{"formula": "Y₄Cu₂ZnGa", "sg": "R-3m, no. 166", "case": "neutral Va(Y) defect (next to 4 Cu, 3 Ga and 1 Zn), 32-atom cell, from the pure elements", "xc": "DFT-PBEsol", "remark": "doubtful", "E_f [eV]": 2.2}
{"formula": "MgSnIn₄S₈", "sg": "R3m, no. 160", "case": "neutral Va(S) defect (next to 2 In, 1 Mg and 1 Sn), 28-atom cell, from the pure elements", "xc": "DFT-PBEsol", "E_f [eV]": 1.7}
{"formula": "HfPt₆Cu", "sg": "P4/mmm, no. 123", "case": "neutral Va(Cu) defect, 32-atom cell, from the pure elements", "xc": "hybrid DFT (HSE06)", "remark": "doubtful: it includes the strain energy of another functional's geometry", "E_f [eV]": 1.4}
{"formula": "Sc₄CuC₂Sb", "sg": "P-6m2, no. 187", "case": "neutral Va(C) defect, 32-atom cell, from the pure elements", "xc": "DFT-PBEsol", "E_f [eV]": 1.6}
{"formula": "HfNi₆Si₄", "sg": "P-6m2, no. 187", "case": "neutral Va(Ni) defect (12-fold site), 33-atom cell, from the pure elements", "xc": "hybrid DFT (HSE06)", "remark": "doubtful: it includes the strain energy of another functional's geometry", "E_f [eV]": 1.6}
{"formula": "MgCd₃Zn₂O₆", "sg": "R3, no. 146", "case": "neutral Va(Cd) defect, 24-atom cell, from the pure elements", "xc": "MACE-MPA-0 (machine-learned potential)", "E_f [eV]": 4.2}
{"formula": "Ga₂Al₂BAs₅", "sg": "R3m, no. 160", "case": "neutral Va(Ga) defect (site 2 of 2), 40-atom cell, from the pure elements", "xc": "r²SCAN+D3(BJ)", "remark": "doubtful: it includes the strain energy of another functional's geometry", "E_f [eV]": 3.4}
{"formula": "Ti2TaMo6", "sg": "C2/m", "case": "neutral Ti vacancy, 27-atom cell, from the pure elements", "xc": "hybrid DFT (HSE06)", "remark": "doubtful: it includes the strain energy of another functional's geometry", "E_f [eV]": 3.4}